Simulation summary

At the r2SCAN level, Pd5Ge2 (C2/c) shows a defect-free London length λL calculated with r2SCAN, including the spin-orbit correction if any of 73 nm, an intrinsic coherence length ξ0 (r²SCAN, SOC-corrected where applicable) of 1373 nm, a λep⟨(ħω)²⟩ in r²SCAN, including any correction for spin–orbit coupling of 56 meV² and a logarithmic average phonon frequency ω_log of 6.8 meV.

According to r2SCAN, Sc3AsS2 (Immm) has a defect-free London length λL calculated with r2SCAN, including the spin-orbit correction if any of 44 nm, an intrinsic coherence length ξ0 (r²SCAN, SOC-corrected where applicable) of 1039 nm, a λep⟨(ħω)²⟩ in r²SCAN, including any correction for spin–orbit coupling of 242 meV² and a logarithmic average phonon frequency ω_log of 21.4 meV.

At the r2SCAN level, Cu2Sr3Si3 (Cmcm) shows a defect-free London length λL calculated with r2SCAN, including the spin-orbit correction if any of 91 nm, an intrinsic coherence length ξ0 (r²SCAN, SOC-corrected where applicable) of 902 nm, a λep⟨(ħω)²⟩ in r²SCAN, including any correction for spin–orbit coupling of 178 meV² and a logarithmic average phonon frequency ω_log in r2SCAN, including any spin-orbit correction of 16.1 meV.

At the r2SCAN level, Nb3B4 (Immm) shows a defect-free London length λL calculated with r2SCAN, including the spin-orbit correction if any of 39 nm, an intrinsic coherence length ξ0 (r²SCAN, SOC-corrected where applicable) of 3485 nm, a λep⟨(ħω)²⟩ in r²SCAN, including any correction for spin–orbit coupling of 756 meV² and a logarithmic average phonon frequency ω_log of 35.9 meV.

At the r2SCAN level, ZrGeSi (C2/c) shows a defect-free London length λL calculated with r2SCAN, including the spin-orbit correction if any of 42 nm, an intrinsic coherence length ξ0 (r²SCAN, SOC-corrected where applicable) of 1593 nm, a λep⟨(ħω)²⟩ in r²SCAN, including any correction for spin–orbit coupling of 231 meV² and a logarithmic average phonon frequency ω_log in r2SCAN, including any spin-orbit correction of 21.0 meV.

According to r2SCAN, GaDy4S2 (Cmcm) has a defect-free London length λL calculated with r2SCAN, including the spin-orbit correction if any of 99 nm, an intrinsic coherence length ξ0 (r²SCAN, SOC-corrected where applicable) of 648 nm, a λep⟨(ħω)²⟩ in r²SCAN, including any correction for spin–orbit coupling of 102 meV² and a logarithmic average phonon frequency ω_log in r2SCAN, including any spin-orbit correction of 9.9 meV.

According to r2SCAN, Zr3AlO (Cmcm) has a defect-free London length λL calculated with r2SCAN, including the spin-orbit correction if any of 65 nm, an intrinsic coherence length ξ0 (r²SCAN, SOC-corrected where applicable) of 885 nm, a λep⟨(ħω)²⟩ in r²SCAN, including any correction for spin–orbit coupling of 277 meV², a logarithmic average phonon frequency ω_log in r2SCAN, including any spin-orbit correction of 20.7 meV and a μ₀H_c(0 K) of 4 mT.

At the r2SCAN level, Pd3Sr2As3 (Immm) shows a defect-free London length λL calculated with r2SCAN, including the spin-orbit correction if any of 72 nm, an intrinsic coherence length ξ0 (r²SCAN, SOC-corrected where applicable) of 1321 nm, a λep⟨(ħω)²⟩ in r²SCAN, including any correction for spin–orbit coupling of 85 meV² and a logarithmic average phonon frequency ω_log of 10.9 meV.

According to r2SCAN, NiSc4Ge8 (Pmm2) has a defect-free London length λL calculated with r2SCAN, including the spin-orbit correction if any of 56 nm, an intrinsic coherence length ξ0 (r²SCAN, SOC-corrected where applicable) of 4173 nm, a λep⟨(ħω)²⟩ in r²SCAN, including any correction for spin–orbit coupling of 130 meV² and a logarithmic average phonon frequency ω_log of 15.9 meV.

According to r2SCAN, Ti3MgN (Pm-3m) has a defect-free London length λL calculated with r2SCAN, including the spin-orbit correction if any of 71 nm, an intrinsic coherence length ξ0 (r²SCAN, SOC-corrected where applicable) of 2281 nm, a λep⟨(ħω)²⟩ in r²SCAN, including any correction for spin–orbit coupling of 312 meV² and a logarithmic average phonon frequency ω_log of 23.8 meV.

According to r2SCAN, ZrCu5 (F-43m) has a defect-free London length λL calculated with r2SCAN, including the spin-orbit correction if any of 57 nm, an intrinsic coherence length ξ0 (r²SCAN, SOC-corrected where applicable) of 436 nm, a λep⟨(ħω)²⟩ in r²SCAN, including any correction for spin–orbit coupling of 150 meV² and a logarithmic average phonon frequency ω_log in r2SCAN, including any spin-orbit correction of 15.8 meV.

At the r2SCAN level, In5Rh3Y2 (Cmc21) shows a defect-free London length λL calculated with r2SCAN, including the spin-orbit correction if any of 80 nm, an intrinsic coherence length ξ0 (r²SCAN, SOC-corrected where applicable) of 432 nm, an electron–phonon coupling constant times mean square phonon energy of 74.6 meV² and a logarithmic average phonon frequency ω_log in r2SCAN, including any spin-orbit correction of 9.4 meV.